First-principles data

formula & symmetry & theory & density of states within about 0.2 eV of the Fermi level [states/eV per atom] \\
\hline
Ag$_2$Ta$_2$P$_3$Cl$_3$ & No. 38 & revPBE & 0.488 \\
NbWS$_2$Se$_2$ & No. 156 & PBE+D3(BJ) & 0.464 \\